Computed values

At the PBEsol level, B19 PtV (remark: without LO-TO splitting) shows a highest Γ-point phonon frequency of 266 1/cm.
At the rev-vdW-DF2 level, LuRh2PtB (space group P4/mmm) shows a N(E) within ~0.2 eV of EF of 0.057 states/eV per atom, a Voigt–Reuss–Hill shear modulus of 85.13 GPa, a VRH-averaged elastic modulus E of 223.9 GPa, an elastic constant C11 of 345.2 GPa, an elastic constant C12 of 133.9 GPa and an elastic constant C13 of 117.5 GPa.
According to PBEsol, LuO (space group P63/mmc, #194) (constrained to the ScO lattice) (remark: doubtful) has an average Fermi velocity of 4.228 10⁵ m/s.
At the r²SCAN+D3(BJ) level, S2Se2SnTa (space group P3m1, #156) shows a lowest ω_opt(Γ) (< 0 if imaginary) of -57.03 1/cm.
At the PBEsol level, In2Al3Sb4As (space group R3m) shows a mean atomic volume of 30 A^3/atom.
At the optB86b-vdW level, PdCuZn2 (space group Pmmn) shows a N(E) within ~0.4 eV of EF of 0.314 states/eV per atom.
According to PBEsol, Pd2PtSn (space group P4/mmm, #123) ((001) in-plane biaxial strain of -3%) has a mean atomic volume of 15 A^3/atom.
At the MS2 level, Ca2PdAu (space group Fm-3m) (+0.5% biaxial strain in the (110) plane) shows a N(E) within ~0.2 eV of EF of 0.445 states/eV per atom, an average Fermi velocity of 7.176 10⁵ m/s, a strain energy per atom of 0.338 meV/atom and an average in-plane stress (tensile positive) of 0.450 GPa.